DFT results

r2SCAN molecular dynamics run on SiGe (F-43m), recoiling Si atom, bonded to 4 Ge, 144-atom cell at 0 K, kicked along [1 1 0.17], 28° from pointing at a bonded neighbour, on a line that passes 0.5 Å from the Si atom 3.9 Å ahead, one trajectory after a recoil of 22.6 eV finished: number of surviving Ge vacancies = 0.00, number of surviving Si vacancies = 0.00, total number of atoms left in interstitial, off-lattice or antisite positions = 4, number of replacement atoms (excluding antisites) = 0.00, final distance of the primary recoil atom from its original lattice site = 4.4 Å